At the r²SCAN level, YScSe3 [Pnma, orthorhombic] (temperature: 300) shows a lattice thermal conductivity along the most conductive direction at room temperature (BTE, r2SCAN) of 1.98 W/mK, an average LTC at room temperature excluding isotope scattering, from r2SCAN Boltzmann transport calculations of 1.75 W/mK, a r2SCAN four-phonon scattering fraction for heat-carrying modes at room temperature of 14.55 %, a cutoff MFP giving half of the total lattice thermal conductivity at room temperature by the BTE with the r2SCAN meta-GGA of 9.3 nm, a lattice thermal conductivity along the a axis at room temperature from the Boltzmann transport equation with r2SCAN of 1.98 W/mK and a phonon thermal conductivity along b at room temperature from r²SCAN Boltzmann transport calculations of 1.57 W/mK.

According to DD-RSH-CAM with spin-orbit coupling, Hg2CdZnS4 [I-42m, tetragonal] has a computed E_gap of 1.75 eV.

According to HSE, Cd5TeS4 [I-4m2] has an E_f of -0.71 eV per atom.

According to a learned potential, Ga2AlSb3 [I-4m2, tetragonal] (pair: Al Ga) has an energy cost of the most favorable two-atom site exchange from a machine learning interatomic potential, in cells relaxed by that potential and not by DFT of 0.00 eV and a MLIP energy of the most stable alternative ordering relative to the crystal (smallest cells, or any cell if clearly below the crystal, relaxed with the MLIP but not DFT) of -1 meV atom⁻¹.

According to r²SCAN, γ-FeSi2 has a rigidity modulus of 37 GPa and a Young's modulus (Y) of 104 GPa. In experiments on FeSi2 (Cmce), the Young's modulus is 205 GPa.

According to r2SCAN+rVV10, KLiZnS2 [I-4m2, tetragonal] has an E_f of -1.32 eV per atom.

At the r²SCAN level, LiSrCd4 [P-6m2, hexagonal] shows a rigidity modulus of 21 GPa and a Young's modulus (Y) of 54 GPa.

At the G₀W₀@r2SCAN level, GeTe2 [P-3m1] shows a hot-electron lifetime at 2 eV (G0W0) of 12.3 fs, a G₀W₀ IMFP for 2 eV electrons of 9.9 nm, a G₀W₀ IMFP for 5 eV electrons of 2.2 nm, a G0W0 quasiparticle lifetime of holes 2 eV below the Fermi level of 4.3 fs and a hot-hole inelastic mean free path λ_h at 2 eV from one-shot GW of 4.7 nm.

According to phonons at Γ and the response to a field (r2SCAN), CuMg2GaSe4 [I-42m, tetragonal] has a total (electronic + ionic) dielectric constant passed to AMSET of 8.5 and an effective POP energy of 35 meV.

At the r2SCAN+DMFT at 600 K with a fixed double counting level, V7Ir [Im-3m, cubic] (remark: with mostly assumed scattering) shows a κ_e(600 K) from paramagnetic DMFT of 67.8 W/mK.

At the r2SCAN+U level, GdCu6O8I [Fm-3m, cubic] (remark: the magnetic order is undecided) shows a magnetic moment of 0.19 Bohr magnetons per atom.

According to Boltzmann equation in r2SCAN, Ba3Nb4O12 [Im-3m] has an off-diagonal fraction κ_OD/κ_L at room temperature (BTE, r2SCAN) of 7.14 % and a mean relative spectral width of the phonon modes at room temperature from Boltzmann transport theory at the r²SCAN level of 1.82 %.

According to r²SCAN, ScAlCO [P63mc] has an α_V/3 at room temperature (r2SCAN, full QHA) of 6.5 10⁻⁶/K and a r²SCAN fraction of the positive part of CTE(300 K) compensated by modes with γ_i < 0 of 0.00 %.

At the r2SCAN+rVV10 level, FeAl2Se4 [P-3m1, trigonal] (remark: the magnetic order is undecided) shows a magnetic moment of 0.00 Bohr magnetons per atom.

At the r2SCAN's bands fitted to HSE06's (with spin-orbit coupling) level, MgHg2CdS4 [I-42m] shows a band gap used in the calculation (HSE06 with spin-orbit coupling) of 1.74 eV.

At the HSE level, 3R-AgGaO2 shows a magnetic moment of 0.00 Bohr magnetons per atom.